Computed values

r²SCAN run on EuGd3S4 [#47] finished: shear modulus = 53 GPa, Young's modulus = 132 GPa
r²SCAN run on Nb5W3 [#123] finished: shear modulus = 52 GPa, Young's modulus = 144 GPa